{"formula": "diamond cubic Si", "sg": "Fd-3m", "case": "Se on Si's site next to interstitial O, charge 0, Cs symmetry, local vibrational mode: the 2nd highest of 2, mostly of atoms other than the defect's O", "xc": "HSE06 at r2SCAN's lattice", "harmonic wavenumber (64-site cell, one k-point) [cm-1]": 648}